{"compound": "MgCdHg3S5", "space_group": "R3m", "method": "PET-MAD-S 1.6 (machine-learned potential)", "elastic stiffness constant C44 [GPa]": 12.35, "νH": 0.386, "speed of sound (longitudinal, polycrystalline) [km/s]": 3.549, "aggregate shear-wave velocity VS [km/s]": 1.527, "θD from elastic constants [K]": 175.0}
{"compound": "Ga2Al3P3N2", "space_group": "R3m, rhombohedral", "method": "r2SCAN", "minimum optical phonon frequency ω_min at the Γ point (imaginary modes negative) [cm-1]": 70.95}
{"compound": "NaSnAs", "space_group": "P3m1, trigonal", "method": "r2SCAN", "directional harmonic mean hole mass ⟨1/mh*⟩⁻¹ [mₑ]": 0.407}
{"compound": "Fe2CrCSn", "space_group": "P4/mmm, tetragonal", "system": "+1.5% uniaxial strain along [001]", "method": "r2SCAN", "net spin moment [μB per atom]": 1.3}
{"compound": "CaRu2Ga3", "space_group": "P6/mmm, hexagonal", "method": "PET-MAD-S 1.6 (machine-learned potential)", "volume per atom [Å³ per atom]": 17}
{"compound": "D03 Fe3Ge", "system": "-1.2% uniaxial strain along [111]", "method": "HSE06", "calculated VBM–CBM gap [eV]": 0.0}
{"compound": "Hf3VAl2C2", "space_group": "P3m1, trigonal", "method": "HSE06", "elastic stiffness constant C44 [GPa]": 117.8, "νH": 0.199, "speed of sound (longitudinal, polycrystalline) [km/s]": 5.635, "aggregate shear-wave velocity VS [km/s]": 3.455, "θD from elastic constants [K]": 457.2}
{"compound": "NiIrCo2", "space_group": "F222, orthorhombic", "method": "r2SCAN", "net spin moment [μB per atom]": 1.4}
{"compound": "ordered BeSn0.5Si0.5As2", "space_group": "I-4, tetragonal", "method": "TASK", "directional harmonic mean hole mass ⟨1/mh*⟩⁻¹ [mₑ]": 0.215}
{"compound": "AlGa2PO7", "space_group": "Cm", "method": "r2SCAN+D3(BJ)", "remark": "doubtful: it includes the strain energy of another functional's geometry", "formation energy [eV atom⁻¹]": -2.5}
{"compound": "In4SbAs3", "space_group": "Pm-3m", "method": "PBEsol+SOC", "DOS within ~0.2 eV of EF [states/eV per atom]": 0.583}
{"compound": "GaAl2BN4", "space_group": "I-42m, tetragonal", "system": "-2% biaxial strain in the (001) plane", "method": "vdW-DF2", "elastic strain energy [meV per atom]": 9.090, "average in-plane stress (tensile positive) [GPa]": -7.442}
{"compound": "InAsS4", "space_group": "I-4", "method": "HSE06", "calculated direct gap Eg,dir [eV]": 3.427}
{"compound": "Ti2Nb2Ru", "space_group": "I4/mmm, tetragonal", "method": "HSE06", "minimum optical phonon frequency ω_min at the Γ point (imaginary modes negative) [cm-1]": 90.14}
{"compound": "SrGaB2S3O3", "space_group": "P1", "method": "LDA", "volume per atom [Å³ per atom]": 15}
{"compound": "HfRuCoAl", "space_group": "F-43m, cubic", "system": "on the lattice of HfRuIrAl", "method": "WC", "calculated VBM–CBM gap [eV]": 0.0}
{"compound": "SnMo3Se8", "space_group": "R-3", "method": "PBEsol", "DOS within ~0.4 eV of EF [states/eV per atom]": 0.683, "spin polarization around the Fermi energy [%]": -10.44, "polycrystalline shear modulus in the Voigt-Reuss-Hill approximation [GPa]": 52.89, "Young's modulus (Voigt–Reuss–Hill average) [GPa]": 134.1, "elastic stiffness constant C11 [GPa]": 155.3, "elastic stiffness constant C12 [GPa]": 56.21}
{"compound": "zirconium monotelluride", "space_group": "P4/nmm, tetragonal", "system": "+2.4% biaxial strain in the (001) plane, other dimensions held", "method": "optB88-vdW", "calculated VBM–CBM gap [eV]": 0.0}
{"compound": "FeCo2PtN", "space_group": "P4/mmm", "method": "HSE06", "DOS within ~0.2 eV of EF [states/eV per atom]": 0.237, "spin polarization around the Fermi energy [%]": -54.10, "polycrystalline shear modulus in the Voigt-Reuss-Hill approximation [GPa]": 93.47, "Young's modulus (Voigt–Reuss–Hill average) [GPa]": 238.6, "elastic stiffness constant C11 [GPa]": 327.7, "elastic stiffness constant C12 [GPa]": 121.5}
{"compound": "K2ScBiTe4", "space_group": "P2/m", "method": "PET-MAD-S 1.6 (machine-learned potential)", "formation energy [eV atom⁻¹]": -1.1}
{"compound": "CaPb2Br6", "space_group": "C2/m, monoclinic", "method": "vdW-DF-C09", "polycrystalline shear modulus in the Voigt-Reuss-Hill approximation [GPa]": 9.61, "Young's modulus (Voigt–Reuss–Hill average) [GPa]": 25.67, "νH": 0.335}
{"compound": "Sr6Se3TeS2", "space_group": "C2/m", "system": "on the lattice of Ba6Se3TeS2", "method": "PBEsol", "minimum optical phonon frequency ω_min at the Γ point (imaginary modes negative) [cm-1]": 26.90}
{"compound": "Ag2ZnSiS4", "space_group": "I-4", "method": "r2SCAN", "static dielectric constant": 9}
{"compound": "ordered BaHf0.5Zr0.5O3", "space_group": "P4/mmm, tetragonal", "system": "-2.4% biaxial strain in the (001) plane, other dimensions held", "method": "HSE06", "calculated direct gap Eg,dir [eV]": 4.970}
{"compound": "In5GaN6", "space_group": "P2/m, monoclinic", "method": "HSE12", "calculated direct gap Eg,dir [eV]": 1.661}
{"compound": "Zn2Hg2SeTe3", "space_group": "Pmm2", "method": "PET-OMat-S (machine-learned potential)", "volume per atom [Å³ per atom]": 31}
{"compound": "VFeF6", "space_group": "R-3, rhombohedral", "system": "+2% biaxial strain in the (0001) plane", "method": "HSE12", "largest local spin magnetic moment μ_spin [μB]": 4.324}
{"compound": "Rb3YBr6", "space_group": "R-3", "method": "r2SCAN", "remark": "doubtful", "directional harmonic mean hole mass ⟨1/mh*⟩⁻¹ [mₑ]": 5.242}
{"compound": "TaMo2AlB8", "space_group": "P6/mmm, hexagonal", "method": "AM05", "calculated VBM–CBM gap [eV]": 0.0}
{"compound": "L10 PtPd", "space_group": "P4/mmm, tetragonal", "method": "PBEsol", "mass density [g/cc]": 16.79, "avg. NN distance rNN [Å]": 2.706, "a-axis length [Å]": 3.305, "unit cell dimension c [Å]": 2.730, "mean Pt-site bond distance (CN = 14) [Å]": 2.881}
{"compound": "NbPdZn2", "space_group": "P4/mmm", "method": "PBEsol", "remark": "doubtful: it relaxed to a cell whose proportions differ from the given one's by over 8%; without LO-TO splitting", "highest Γ-point phonon frequency [cm-1]": 228}
{"compound": "mercury(II) fluoride", "space_group": "Pnma, orthorhombic", "system": "+3% uniaxial strain along [100]", "method": "DD-r2SCANH", "calculated direct gap Eg,dir [eV]": 3.970}